First-principles data

formula & symmetry & case & theory & remark & result \\
\hline
5-layer-thick WS₂ film stacked AbA-BaB-AcA-CbC-BcB & - & atomic planes listed from the bottom, A/B/C for anions and a/b/c for cations & HSE06 on r2SCAN+rVV10 geometries & not checked against measurements & calculated band gap 1.66 eV \\
rutile TiO2 with 1 Al for Ti and 1 F for O in 8 formula units & - & lowest arrangement found, (101) film clamped to the lattice of IrO2, space group P1 & HSE06 on r2SCAN+rVV10 geometries & not checked against measurements; for one orientation of the dopants & calculated band gap 3.68 eV \\
ZrO₂ (polar orthorhombic Pca2₁) doped with Y on 6.25% of the cation sublattice and charge-balanced by vacancies on 1.56% of O sites & - & (111) film, 0% biaxial strain, Zr₃₀Y₂O₆₃ SQS cell, homogeneous polarization switching with polar and spacer layers interchanged & HSE06 on r2SCAN+rVV10 geometries & - & calculated band gap (at the transition state) 5.13 eV \\
layered hexagonal (held flat) GaN with La on 4.17% of the cation sites & - & stress-free, one quasi-random Ga46La2N48 cell & r2SCAN+rVV10 & the same calculation in HSE06 missed its lab check & calculated band gap (counting any defect levels) 1.73 eV \\
PrAlO₃ & R-3c & - & HSE06 on r2SCAN+rVV10 geometries & 4f levels left out & calculated band gap 5.31 eV \\
zinc-blende phase of Al₀.₇₅Sc₀.₂₅N in which calcium substitution for 18.8% of the cations is compensated by vacancies on 6.25% of the nitrogen sublattice & - & 0 GPa, Al₂₇Sc₁₂Ca₉N₄₅ quasirandom supercell, single configuration & DFT (PBEsol) & the same calculation in HSE06 missed its lab check & calculated band gap (counting any defect levels) 1.06 eV \\
indium-doped wurtzite Al₀.₈₃Sc₀.₁₇N (4.17% of cation sites) & - & zero external stress, single Al₃₈Sc₈In₂N₄₈ SQS cell, lowest-lying free (unconstrained) switching path found, 48-f.u. cell & HSE06 on r2SCAN+rVV10 geometries & - & calculated band gap (at the transition state) 4.39 eV \\
rutile (100) TiO₂/SnO₂ SL & - & 2 and 1 cation planes in turn, stress-free, space group Pnn2 & DD-PBE0 on r2SCAN+rVV10 geometries & not checked against measurements; the rutile cell can't hold a distortion that may lower it & calculated band gap 3.46 eV \\
ZrO₂ (Pca2₁) doped with Ce at 18.8% of the cation sublattice & - & zero external stress, single Zr₂₆Ce₆O₆₄ SQS cell, lowest-lying free (unconstrained) switching path found, 32-f.u. cell & HSE06 on r2SCAN+rVV10 geometries & - & calculated band gap (at the transition state) 3.84 eV \\
polar orthorhombic (Pca21) ZrO2 with Ba on 3.12% of the cation sites and compensating vacancies on 1.56% of the O sites & - & (001) film at +3% biaxial strain, one quasi-random Zr31BaO63 cell, lowest unconstrained path found for polarization reversal in 32 formula units & HSE06 on r2SCAN+rVV10 geometries & - & calculated band gap (at the transition state) 5.01 eV \\
180° polarization domain wall on the (100) plane of orthorhombic Hf₀.₅Zr₀.₅O₂ (space group No. 29, Pca2_1) & - & with the tetragonal pattern kept and the polar layers in register, cations ordered in planes that alternate along b & HSE06 on r2SCAN+rVV10 geometries & not checked against measurements & calculated band gap (of a single domain, on the supercell's k-mesh) 5.72 eV; calculated band gap (with the walls, on the supercell's k-mesh) 5.61 eV; valence band maximum relative to that of a single domain 0.04 eV; conduction band minimum relative to that of a single domain -0.07 eV \\
rutile TiO2 & - & (110) film clamped to the lattice of WO2, space group Imma & r2SCAN+rVV10 & not checked against measurements & calculated band gap 2.47 eV \\